[r²SCAN] NaAgO in I4/mmm: effective mass of electrons = 0.58 m0
[MS2] Rb4HCl3 in Imma (remark: doubtful: it includes the strain energy of another functional's geometry): ΔHf = -1.60 eV per atom
[LDA] IrPt in Cmmm (remark: doubtful: it includes the strain energy of another functional's geometry): ΔHf = 0.25 eV per atom
[MS2] TiIn in P4/mmm (remark: without LO-TO splitting): top zone-centre optical mode = 257 cm⁻¹
[GGA-PBEsol] InVCGe in R3m: hole eff. mass (directional harmonic avg.) = 1.267 m0
[GGA-PBEsol] Pb2Cd3S4Se in Imm2: hole eff. mass (directional harmonic avg.) = 0.862 m0
[GGA-PBEsol] Hf3AuZn2 in P-3m1, +1% uniaxial strain along [0001]: avg. transverse strain εT = -0.318 %
[PET-OMat-S (machine-learned potential)] InGa2As2Sb in Imm2: compression modulus = 49 GPa
[MACE-MPA-0 (machine-learned potential)] YLu3Ni4Sb4 in P-43m, at 6 GPa: lowest zone-center optical phonon frequency (negative if imaginary) = 85.98 cm⁻¹
[PET-OMAD-S (machine-learned potential)] MoW3Se6Te2, 2D sheet, -1% uniaxial strain in its plane, at right angles to a shortest lattice vector: ΔE vs. the undeformed cell = 1.161 meV/atom, uniaxial stress as force per unit width (positive for tension) = -1.120 N/m
[GGA-PBE] OsPAs in Pmn21: theoretical direct band gap = 1.039 eV
[r²SCAN] B1 strontium monotelluride: V/N = 37.8 Å3/atom
[SevenNet-l3i5 (machine-learned potential)] zinc tin nitride in P3m1: V/N = 14.1 Å3/atom
[GGA-PBEsol] HfZr3O8 in Pmm2, +1.6% biaxial strain in the (100) plane: effective mass of electrons = 0.82 m0
[GGA-PBE] KPd2As2 in P4/mmm: lowest zone-center optical phonon frequency (negative if imaginary) = 75.14 cm⁻¹
[GGA-PBE] tungsten sulfide selenide, 2D sheet, +2.25% uniaxial strain along a shortest lattice vector: theoretical direct band gap = 1.539 eV
[r²SCAN] Pb8S7Se in P2/m, -1.5% biaxial strain in the (001) plane: V/N = 26.6 Å3/atom
[PW91] Sc2AlAs3 in P-6m2: theoretical Eg = 0.00 eV
[optB88-vdW] 1T-hafnium(IV) selenide in P-3m1 (remark: without LO-TO splitting): top zone-centre optical mode = 209 cm⁻¹
[PET-OMat-S (machine-learned potential)] Hf5NbN6 in C2/m, +0.75% biaxial strain in the (001) plane: V/N = 11.7 Å3/atom
[GGA-PBEsol] Zr4AlGe in P-6m2, on the lattice of Zr4AlPb: avg. NN distance rNN = 2.898 Å, average of the 11 shortest interatomic distances from the Ge site = 3.082 Å
[GGA-PBEsol] W10GeSi5 in Fmm2, +2.4% uniaxial strain along [010]: unit-cell edge length a = 4.907 Å, unit-cell parameter b = 13.92 Å, unit cell dimension c = 13.56 Å, density = 14.71 g/cc, avg. NN distance rNN = 2.519 Å, smallest first-neighbour distance of silicon = 2.454 Å
[PET-MAD-S 1.6 (machine-learned potential)] K6SbBi in P-6m2: elastic modulus C44 = 6.03 GPa
[GGA-PBE] Hf3Zr4Sn in Pmm2, +1.5% uniaxial strain along [001]: maximum distance from Hf to its first-shell neighbors = 3.284 Å, avg. transverse strain εT = -0.443 %